Simulation summary

| Compound | Symmetry | Case | Functional | Result |
|---|---|---|---|---|
| monoclinic rubidium tantalate | - | Ti atom occupying a Ta lattice site (TiTa), 4h site at (0, 0.19, 0.5), under the most favorable growth conditions for the defect | r2SCAN with HSE06 band edges | formation energy with Fermi level at valence band top (charge +2) -0.03 eV; formation energy with Fermi level at valence band top (charge 0) 1.51 eV; formation energy with Fermi level at valence band top (charge -1) 2.80 eV; formation energy with Fermi level at valence band top (charge -2) 7.58 eV |
| Ca(N3)2 | Fddd | N vacancy, site 16g at 0.12 0.12 0.5, in equilibrium with the phases into which the crystal would decompose | r2SCAN with HSE06 band edges | formation energy with Fermi level at valence band top (charge +1) -2.86 eV; formation energy with Fermi level at valence band top (charge 0) 0.63 eV; formation energy with Fermi level at valence band top (charge -1) 5.14 eV |